First-principles data

We ran DFT-HSE06 on Ga on Al's site next to Mg on Al's site in wurtzite AlN (P63mc) (charge 0, spin 1/2, about Cs symmetry, nucleus: N with 2 Al at 1.90 Å, 1 Ga at 1.96 Å and 1 Mg at 2.24 Å, with the most spin) and found that its isotropic ¹⁴N hyperfine coupling a is 17.9 MHz, its axial ¹⁴N hyperfine coupling b (A∥ = a + 2b) is 31.4 MHz, its quadrupole coupling eQVzz/h of ¹⁴N is 4.89 MHz, its field-gradient asymmetry η is 0.24, its net spin on the atom (in its Voronoi cell) is 0.661 electrons and its net s spin on the atom (in its PAW sphere) is 0.015 electrons.

We ran RPBE//rev-vdW-DF2 on CH3OH adsorbed on Ir(111) precovered with 3.9 CO per nm² (1.03 nm² cell) (remark: the same calculation in rev-vdW-DF2 missed its lab check on clean surfaces) and found that its adsorption energy (negative if bound) is 0.24 eV and its change in adsorption energy from the clean surface (positive if weaker) is 0.28 eV.

We ran HSE06-D3(BJ)//r2SCAN+rVV10 on the etch step CF3I(g) → CF3 (on 1 O) + I (on 2 Ga), with the surface's Ga-O formed, and Ga-O and Ga-O parted (CF3I breaking its C-I bond) on adsorbate-free β-Ga2O3(010) (1.37 nm² slab model) (remark: its electronic state is in doubt; the surface is metastable, as it has a lower form) and found that its calculated gap of the thin slab with its surface states (at the transition state) is 1.11 eV.

We ran LAK with a full core hole on r2SCAN geometries on an O atom (of a hydroxyl; neighbours Zn at 2.02 Å (which has 4 O), In at 2.15 Å (6 O), In at 2.26 Å (6 O); H at 1.003 Å; 1.0 Å from the defect) at interstitial H (charge +1; as a hydroxyl; nearest metals Zn at 2.2 Å, Zn at 2.5 Å, In at 2.6 Å, In at 2.6 Å and In at 2.8 Å) in a-In-Zn-O (cation ratio In:Zn = 1:2) (spectral broadening 1 eV, measured ZnO peak used as the energy calibration standard) (remark: such values missed their lab check; a learned potential made the glass) and found that its onset of the O K-edge absorption (where the cross-section reaches 0.25 Mb) is 533.59 eV, its centroid of the O K-edge absorption (over 528 to 548 eV) is 539.72 eV, its peak energy of the O K-edge absorption (1st of 2 peaks) is 535.0 eV and its peak energy of the O K-edge absorption (2nd of 2 peaks) is 539.1 eV.

When Hf migration by the vacancy mechanism in RuTi (Pm-3m) (on Ti's site, paired with a vacancy of Ti) is calculated with optB86b-vdW on r2SCAN geometries (remark: the same calculation in r2SCAN missed its lab check), the activation energy of diffusion at a fixed vacancy concentration is 2.60 eV.

We ran DFT-r2SCAN on a vacancy of Si in ZrSiO4 (I41/amd) (net spin 1 μB at charge -1 and 0 μB at charge -2, in a metastable form at charge -2) (remark: one charge is never the lowest (negative U); one vibration describes it poorly; such values missed their lab check) and found that its Huang Rhys factor (charge -1, from the geometry of charge -2) is 69, its effective phonon energy (charge -1, along the -1/-2 configuration coordinate) is 23 meV, its Huang Rhys factor (charge -2, from the geometry of charge -1) is 51, its effective phonon energy (charge -2, along the -1/-2 configuration coordinate) is 29 meV, its emission width at 0 K (electron capture at charge -1) is 0.48 eV and its emission width at 0 K (hole capture at charge -2) is 0.48 eV.

We ran RPBE on intergranular diffusion of oxygen along the Σ5(210)[001] symmetrical tilt boundary of bcc niobium (remark: the same calculation in r2SCAN missed its lab check) and found that its segregation energy from its most stable site in bulk Nb (negative if bound) is -0.38 eV.

When the reaction Si3H8* → SiH3SiH2* + SiH3* on Si-terminated MnP-type RhSi(011) (axes b < a < c) precovered with 10.1 F per nm² (lateral cell area: 1.58 nm²) is calculated with optB88-vdW//rev-vdW-DF2 (remark: the same calculation in rev-vdW-DF2 missed its lab check on clean surfaces' barriers; the layer has a lower arrangement that the search missed; the surface itself rearranges; counts from the reactant's rearranged layer; the top may be too high, as its layer is in a higher form than the reactant's; may include a further rebuilding of the surface; only an estimate, as no saddle converged; it binds differently on the clean surface; the clean surface's value is doubtful), the energy of the transition state less that on the clean surface, both relative to the gas is 0.62 eV.

We ran DFT-HSE06 on a pair made of B at the Si position and interstitial K in α-quartz SiO2 (charge +1, spin 1/2, about C1 symmetry, nucleus: O with 1 Si at 1.65 Å and 1 K at 2.44 Å, with the most spin) and found that its principal ¹⁷O hyperfine value (smallest in size) is 92.4 MHz, its principal ¹⁷O hyperfine value (middle in size) is 94.1 MHz, its principal ¹⁷O hyperfine value (largest in size) is -306 MHz and its core-polarization part of the isotropic ¹⁷O hyperfine coupling is 111 MHz.

We ran RPBE//rev-vdW-DF2 on Ru(EtCp)2 adsorbed on Ru(10-15) precovered with 5.9 CO per nm² (lateral cell area: 1.69 nm²) (remark: the same calculation in rev-vdW-DF2 missed its lab check on clean surfaces; an adsorbate's ring lies on the surface, and has nearly left its metal) and found that its adsorption energy (negative if bound) is 0.80 eV and its change in adsorption energy from the clean surface (positive if weaker) is 0.50 eV.

When 6.25 cat% La-doped t-HfO2 (P42/nmc) with charge-compensating vacancies on 1.56% of the oxygen sites and dopants filling, one after another, neighboring cation layers normal to the polar-phase b axis (unstrained Hf30La2O63 supercell) is calculated with DFT (LDA) (remark: not checked against measurements; the tetragonal cell is distorted, and is tetragonal only on average), the shortest edge of the pseudocubic cell is 5.061 Å, the middle edge of the pseudocubic cell is 5.079 Å and the longest edge of the pseudocubic cell is 5.081 Å.

When interstitial Au in Ga7AlAs8 (F-43m) (chemically ordered alloy) is calculated with r2SCAN with HSE06 band edges (remark: a lower state may be missing; such peaks were too low in GaN), the emission peak if radiative (hole capture at charge -1) is 0.77 eV.

We ran rev-vdW-DF2 on N2 on the Si/Ti-terminated (0001) surface of Ti5Si3 (remark: this method missed its lab check on binding energies; the program warned about an electronic state) and found that its harmonic free energy of adsorption at 10 Pa (200 °C) is -1.29 eV, its harmonic free energy of adsorption at 10 Pa (300 °C) is -1.04 eV and its harmonic free energy of adsorption at 10 Pa (400 °C) is -0.80 eV.

When the third intermediate in the aqueous cleavage of the Si-O bond of Si(NH2)3-OSiH3 (a cluster model of silicon oxynitride) by two HF (3 further explicit waters, etchant at 1 mol/L, its parts already together, associative path; at this point: adduct) is calculated with B3LYP-D4/C-PCM, the Si-O distance (bond to the leaving group) is 1.742 Å.

We ran r2SCAN+rVV10 on the reaction N-H* + SiH3(NsBu2) → N-SiH3* + HNsBu2 (first ligand exchange; NsBu2 = di-sec-butylamido) on β-phase Si3N4(0001) at coverages of 6.0 NH2 nm⁻² and 6.0 NH nm⁻² (lateral cell size 1.50 nm²) and found that its zero-point correction to the activation barrier (from the adsorbed state) is -0.10 eV, its zero-point correction to the transition-state energy (relative to the separated reactants) is -0.07 eV, its zero-point correction to the adsorption energy before reaction is 0.03 eV and its zero-point correction to the reaction energy (from the separated reactants to the separated products) is 0.03 eV.

We ran r2SCAN+rVV10 on the etch step (*Si)3CH + HF(g) → (*Si)3CF + H2(g) (HF replacing H) on H-terminated 4H-SiC(000-1) (one H per surface C atom) (0.98 nm² slab model) (remark: on the hexagonally stacked one of this polytype's two terraces) and found that its highest occupied level of the slab (before the step, relative to vacuum) is -4.08 eV, its lowest unoccupied level of the slab (before the step, relative to vacuum) is -1.15 eV and its change in the cell's outward dipole (at the transition state, from the surface before the step) is -0.55 e Å.